Calculated properties

Formula & Symmetry & Functional & Result \\
\hline
Cs$_2$ThSe$_3$ & C2/m, #12 & r2SCAN+rVV10 & electrons per atom (filled shells, Cs 5p) 6.0; band centre from the valence band top (filled shells, Cs 5p) -7.84 eV; electrons per atom (filled shells, Th 6d) 2.2; electrons per atom (filled shells, Th 5f) 0.6; band centre from the valence band top (filled shells, Th 5f) -0.67 eV; electrons per atom (filled shells, Se 4p) 4.8 \\
Rb2Cr2O7 & P21/c & DFT-r2SCAN & electrons per atom (filled shells, Rb 4p) 6.0; band centre from the valence band top (filled shells, Rb 4p) -7.84 eV; electrons per atom (filled shells, Cr 3d) 3.9; band centre from the valence band top (filled shells, Cr 3d) -3.32 eV; electrons per atom (filled shells, O 2p) 4.7; band centre from the valence band top (filled shells, O 2p) -1.82 eV \\